DFT results

the reaction 2 Mo(s) + NH3(g) → Mo2N(s) + 3/2 H2(g) / rev-vdW-DF2 (remark: not checked against measurements) / ΔE_rxn (electronic) -0.29 eV / reaction free energy at 200 °C with each gas at 1 bar -0.78 eV / reaction free energy at 300 °C with each gas at 1 bar -0.82 eV / reaction free energy at 400 °C with each gas at 1 bar -0.86 eV
a Si dangling bond (backed by three Si) near the interface of SiO2 on Si(001) under 1.5% biaxial tension, 0.9 Å into the Si from interface 2, Fermi level at the VBM of Si, against H2 molecules / HISS (remark: one site in one model; not checked against measurements) / formation energy of the charge state +1 defect from the hydrogen-passivated site 1.27 eV / formation energy of the charge state 0 defect from the hydrogen-passivated site 1.17 eV / formation energy of the charge state -1 defect from the hydrogen-passivated site 2.37 eV